[DFT-LDA] AlBN2 (P-4m2, #115) (remark: doubtful: it includes the strain energy of another functional's geometry): energy of mixing from BN and AlN in the F-43m structure = 338.1 meV/atom